DFT results

DFT-HSE06 gives the (11-20) surface of NbCuSe2 (P63mc) (5.3 Å film) a work function φ of 4.75 eV.
DFT-PBEsol predicts that a neutral K vacancy (8-fold site) in K2P3 (Fddd) (40-atom cell, P-rich) has a defect formation enthalpy ΔH<sub>f</sub> of 0.85 eV.
DFT (LDA) gives the (101) Ta<sub>3</sub>WMn<sub>2</sub> surface (P4/mmm, No. 123) (11.7 Å thick) (remark: doubtful: the result may owe much to the strain of another method's geometry) a largest local spin magnetic moment μ<sub>spin</sub> of 3.791 μB.
DFT (LDA) gives the (010) surface of CoFe (Cmme) (4.0 Å film) a work function φ of 4.96 eV.
DFT-r2SCAN gives In at the Ge position in ThGe (Fm-3m, No. 225) (1 out of 16) a DOS within ~0.4 eV of E<sub>F</sub> of 0.399 states/eV per atom.
DFT-r2SCAN gives the neutral La vacancy (site 5 of 5) in MgLa<sub>14</sub>Bi (P4/mmm, No. 123) (calculated in a cell of 32 atoms) an average displacement of first-nearest-neighbor atoms away from the defect site of -0.084 Å and a largest displacement of a host atom of 0.518 Å.
DFT-r2SCAN predicts that Zr<sub>2</sub>TiPt<sub>4</sub>Si<sub>4</sub> (Immm, No. 71) has a density ρ of 10.57 g/cm3, a mean nearest-neighbor separation of 2.500 Å, a lattice constant a of 4.026 Å, a lattice constant b of 6.774 Å, a lattice constant c of 12.94 Å and an average distance d<sub>avg</sub> from Zr to the 6 nearest atoms of 2.867 Å.
DFT-HSE06 gives the neutral C vacancy (site 2 of 3) in NbSi<sub>4</sub>C<sub>5</sub> (I-4m2, No. 119) (calculated in a cell of 50 atoms) (remark: doubtful: the cells may differ in a second way, such as a distortion that only some of them made, so their differences needn't come from the stated change) a DOS within ~0.4 eV of E<sub>F</sub> of 0.204 states/eV per atom.
DFT (LDA) predicts that IrCo<sub>3</sub>Si<sub>2</sub> (Pmc2<sub>1</sub>, No. 26) has a DOS within ~0.4 eV of E<sub>F</sub> of 0.979 states/eV per atom, a spin polarization ratio near the Fermi energy of -10.26 % and a largest local spin magnetic moment μ<sub>spin</sub> of 0.536 μB.
DFT-PBEsol gives Sn at the Al position in Na<sub>2</sub>Al<sub>2</sub>SSe<sub>3</sub> (C2, No. 5) (1 out of 8) a net μ<sub>spin</sub> per cell of 0.998 μB and a largest local spin magnetic moment μ<sub>spin</sub> of 0.180 μB.
RS-DDH gives Cu at the Cd position in Ag<sub>2</sub>CdSiSSe<sub>3</sub> (Cm, No. 8) (1 out of 4) (remark: doubtful: the moment doesn't fit the electron count, so bands are partly filled on this k-mesh) a theoretical largest eigenvalue gap in the neighborhood of the Fermi level of 1.088 eV, a theoretical gap between the highest occupied and lowest unoccupied levels of 0.000 eV, a net μ<sub>spin</sub> per cell of 0.750 μB and a largest local spin magnetic moment μ<sub>spin</sub> of 0.173 μB.
DFT-PBEsol predicts that the (11-20) Ru<sub>3</sub>Co<sub>2</sub>Ni surface (P3m1, No. 156) (6.6 Å thick) has a DOS within ~0.2 eV of E<sub>F</sub> of 1.325 states/eV per atom, a spin polarization ratio near the Fermi energy of -33.29 % and a largest local spin magnetic moment μ<sub>spin</sub> of 1.919 μB.